| Compound | Symmetry | System | Method | Result |
|---|---|---|---|---|
| tetragonal Mg4 Mn1 Se5 | I-4 | - | hybrid DFT (HSE06) | theoretical electronic band gap 3.35 eV |
| cubic La3 O1 Sb1 | Pm-3m | - | r2SCAN+rVV10 | ΔHf -1.80 eV atom⁻¹ |
| tetragonal Ir2 Si2 Th1 | P4/nmm | (1 1 2) facet | DFT (r2SCAN) | surface energy per unit area 1.72 J m-2 |
| CaP | P-62m | - | a model fitted to full electron-phonon transport (PBEsol, on bands fitted to HSE06's) | optimized power factor S²σ for electron doping (directional mean, model calibrated on full matrix elements) 5.6 μW/(cm K²) |
| Ho2Cr2C3 | C2/m | (001) surface | DFT (r2SCAN) | electron work function 2.56 eV |
| tetragonal Cd5 Na3 | I-4m2 | - | r2SCAN+rVV10 | ΔHf -0.06 eV atom⁻¹ |
| monoclinic N2 Zr5 | C2/c | (1 0 0) facet | DFT (r2SCAN) | electron work function 2.99 eV |
| monoclinic Bi1 Mg3 Sb1 | P21/m | - | hybrid DFT (HSE06) | theoretical direct band gap 0.69 eV; calculated density 4.98 g/cm³; energy relative to competing phases 6 meV per atom |
| cubic O7 Pt2 Y2 | Fd-3m | - | DFT (r2SCAN) | mean atomic volume 12.0 Å³ per atom |
| CdBeSe2 | Pna21 | (210) surface | DFT (r2SCAN) | surface energy per unit area 0.39 J m-2 |
| monoclinic Ca2 O6 Sb1 Y1 | P21/c | - | DFT (r2SCAN) | ion-clamped dielectric constant (r²SCAN) 3.70 |
| rhombohedral Cu15 Rh2 Sr2 | R-3m | - | DFT (r2SCAN) | calculated density 8.21 g/cm³; energy relative to competing phases 54 meV per atom; cohesive energy (E_coh) 3.87 eV atom⁻¹; DOS at the Fermi level 0.48 per eV per atom |
| face-centered cubic yttrium | - | - | DFT (r2SCAN) | ΔHf 0.09 eV atom⁻¹ |
| trigonal Li1 Sn2 Te3 | P-3m1 | - | r2SCAN+rVV10 | spectral width of the transparent region above the lowest plasmon frequency 0.00 eV; hyperbolic window width ΔE 0.00 eV; C*ab 3; L* 78; a* -1; color coordinate b* 3 |
| orthorhombic Nb1 Ni4 | Imma | - | DFT (r2SCAN) | magnetic moment per atom 0.00 Bohr magnetons per atom |
| monoclinic Cu1 Nb1 O3 | C2/m | - | HSEsol | ΔHf -2.10 eV atom⁻¹ |